Computed values

The (010) surface of AgTlS (space group Pnma) (6.5 Å film) was studied in HSE06, where its valence band maximum below the vacuum level equals 5.3 eV.